{"compound": "Sc₂Zr₂O₇", "space_group": "#8", "method": "r2SCAN", "magnetization M [μB per atom]": 0.00}
{"compound": "Os₆ZnB₃", "space_group": "#187", "method": "PBE", "magnetization M [μB per atom]": 0.00}
{"compound": "Mn₃Rh₄Bi", "space_group": "#139", "method": "r2SCAN+rVV10", "magnetization M [μB per atom]": 1.76}
{"compound": "ZrNiBe₂", "space_group": "#166", "method": "r2SCAN", "magnetization M [μB per atom]": 0.09}
{"compound": "Cs2KOsO6", "space_group": "P-421m", "method": "r2SCAN", "remark": "the magnetic order is undecided", "magnetization M [μB per atom]": 0.10}
{"compound": "Li₄Ca₃F₁₀", "space_group": "#71", "method": "r2SCAN", "magnetization M [μB per atom]": 0.00}
{"compound": "ZrTiAgZn", "space_group": "#216", "method": "r2SCAN", "magnetization M [μB per atom]": 0.00}
{"compound": "Rb₇Br₉", "space_group": "#10", "method": "r2SCAN", "magnetization M [μB per atom]": 0.00}
{"compound": "FeVO₄ (ferric vanadate)", "space_group": "#65", "method": "r2SCAN+U", "magnetization M [μB per atom]": 0.00}
{"compound": "KLiZnS₂", "space_group": "#119", "method": "r2SCAN+rVV10", "magnetization M [μB per atom]": 0.00}
{"compound": "RbFeO₂ (rubidium ferrite)", "space_group": "#167", "method": "r2SCAN+U", "magnetization M [μB per atom]": 0.00}
{"compound": "Sr₃Dy₂O₆", "space_group": "#167", "method": "HSE06", "remark": "4f moments left out", "magnetization M [μB per atom]": 0.00}
{"compound": "Na₂AgI₄", "space_group": "#12", "method": "r2SCAN", "magnetization M [μB per atom]": 0.00}
{"compound": "YTh₂SiN₅", "space_group": "#130", "method": "r2SCAN", "magnetization M [μB per atom]": 0.00}
{"compound": "CoRh", "space_group": "#129", "method": "PBEsol", "magnetization M [μB per atom]": 0.00}
{"compound": "HfCu", "space_group": "#221", "method": "PBE", "magnetization M [μB per atom]": 0.28}
{"compound": "Na₃InThO₅", "space_group": "#8", "method": "r2SCAN", "magnetization M [μB per atom]": 0.00}
{"compound": "CoPS (cobalt phosphosulfide)", "space_group": "#31", "method": "r2SCAN", "magnetization M [μB per atom]": 0.00}
{"compound": "PbF2", "space_group": "Fddd", "method": "PBE", "magnetization M [μB per atom]": 0.00}
{"compound": "Co2BeGe2", "space_group": "P-3m1", "method": "r2SCAN", "magnetization M [μB per atom]": 0.00}
{"compound": "PuAu₂Si₂", "space_group": "#139", "method": "r2SCAN", "magnetization M [μB per atom]": 0.00}
{"compound": "Tl2Al4Te9", "space_group": "C2/m", "method": "r2SCAN+rVV10", "magnetization M [μB per atom]": 0.00}
{"compound": "Li₅CuS₃", "space_group": "#44", "method": "HSE06", "magnetization M [μB per atom]": 0.00}
{"compound": "Li3CrMnP2", "space_group": "Pccm", "method": "r2SCAN", "magnetization M [μB per atom]": 0.00}